{"compound": "Ba3MoO6", "space_group": "C2/m, #12", "method": "r2SCAN meta-GGA", "hole mass (harmonic mean over directions) [m_e]": 1.864}